{"compound": "Si on C's site near the interface of nitrided SiO2 on the polar faces of 4H-SiC", "system": "5.8 Å into the 4H-SiC from interface 2, the C face, (000-1), of 4H-SiC against nitrided SiO2, at a site bonded to 4 Si", "method": "HISS", "remark": "one site in one model; the same calculation in HSE06 missed its lab check", "effective correlation energy U (charge +1) [eV]": 0.68}
{"compound": "N_O point defect close to the interface of amorphous HfO₂ on amorphous InGa₃Zn₂O₈", "system": "a-InGa₃Zn₂O₈ side, 1.5 Å from interface 1, local coordination 2 Ga + 1 Hf", "method": "HSE06 hybrid DFT", "remark": "one site in one model; a nearby site is lower; a lower state of another sort isn't counted; includes a wider rearrangement of the stack; not converged with the cell's size; an unsure charge correction; this method missed its lab check", "effective correlation energy U (charge +2) [eV]": -0.31}